DFT results

PBEsol predicts that Mg2Cd2S3Se (Pmmm) has a formation energy of -0.95 eV/atom.